Simulation summary

Ni₅In (space group Cmmm), (100) slab, 3.6 Å film by HSE06 (remark: doubtful) → work function Φ 4.23 eV